ωB97M-V//r2SCAN+rVV10 run on a-HfO2 with an OH site density of 6.7 sites/nm², inhibitor layer of butylsilane (bound by SiH3(nBu) + H* → SiC4H11* + H2), surface cell area 1.19 nm² (remark: r2SCAN+rVV10 missed its lab check on layers' densities and losses; one patch of a glass that a learned potential made; this layer may not form) finished: maximum coverage before sites run out or added molecules gain over 0.6 eV less than the first = 4.2 molecules per nm²
r2SCAN+rVV10 run on pristine (100) surface of TiN, reaction [C6H5N]H* + Mn(iPr-amd)2 → [C6H5N]Mn(iPr-amd)* + HiPr-amd (Mn(iPr-amd)2 = bis(N,N'-diisopropylacetamidinato)manganese) at a full inhibitor layer of aniline (bound by aniline → C6H6N* + ½ H2; 4.5 per nm²), less one molecule per cell,, surface cell area 1.78 nm² (remark: an unconfirmed saddle) finished: Bader charge of the reacting H atom at the transition state = 0.48 e, Bader charge of the reacting Mn atom at the transition state = 1.38 e
transition-state theory on r2SCAN+rVV10 run on a-SiO2 with an OH site density of 4.1 sites/nm², MoO2Cl2 adsorbed on a full inhibitor layer of (dimethylamino)dimethyl(3,3,3-trifluoropropyl)silane (bound by SiMe2(C2H4CF3)(NMe2) + H* → SiC5H10F3* + C2H7N; 2.1 per nm²), supercell area 1.45 nm², p_gas = 10 Pa (remark: not checked against measurements; one patch of a glass that a learned potential made; the slab has a lower form; with estimated vibrations) finished: log10 of the fractional coverage of physisorbed or chemisorbed intact molecules in equilibrium with the gas at 400 °C, not counting reactions = -9.2
rev-vdW-DF2//r2SCAN+rVV10 run on clean (110) surface of tungsten, reaction Hf(NMe2)4 → C8H23HfN4* + H* (by C-H scission; Hf(NMe2)4 = tetrakis(dimethylamido)hafnium) at a full inhibitor layer of acetone (bound by acetone → C3H5O* + ½ H2; 4.7 per nm²), less one molecule per cell,, surface cell area 1.48 nm² (remark: not checked against measurements) finished: apparent barrier (transition state vs. separated reactants) = 0.01 eV, reaction barrier from the adsorbed state = 0.80 eV, change in transition-state energy on inhibition, inhibited minus uninhibited, most favourable site on each surface = 3.05 eV, reaction energy to the adsorbed products, relative to the separated reactants = -0.53 eV
transition-state theory on rev-vdW-DF2//r2SCAN+rVV10 run on clean (0001) surface of ruthenium, bis(cyclopentadienyl)dimethylhafnium adsorbed on a full inhibitor layer of aniline (bound by aniline → C6H6N* + ½ H2; 1.9 per nm²), supercell area 1.57 nm², p_gas = 10 Pa (remark: not checked against measurements; with estimated vibrations) finished: log10 of the fractional coverage of physisorbed or chemisorbed intact molecules in equilibrium with the gas at 250 °C, not counting reactions = -7.8
r2SCAN+rVV10 run on bare Cu(111), reaction RuO4 → RuO3* + O* at a full inhibitor layer of isopropanol (bound by iPrOH → C3H7O* + ½ H2; 3.4 per nm²), less one molecule per cell,, 1.48 nm² cell finished: r‡(Ru–O) for the reacting atoms = 2.53 angstrom, r‡(Ru–Cu) for the reacting atoms = 2.62 angstrom, r‡(O–Cu) for the reacting atoms = 1.91 angstrom